Computed values

PBEsol run on Au3Ag2In2 (space group C2/m, monoclinic) finished: formation energy = -0.09 eV per atom
MACE-MPA-0 (machine-learned potential) run on D0c Pt3Al, Li atom occupying an Al lattice site, 1 in 8 finished: substitution energy = 1.43 eV
SCAN+rVV10 run on HfP2O6F2 (space group P-3m1) (remark: doubtful) finished: hole mass (harmonic mean over directions) = 2.117 m_e
HSE06 run on Y6In2C (space group Fm-3m, cubic), (111) surface, 16.8 Å film finished: work function = 3.68 eV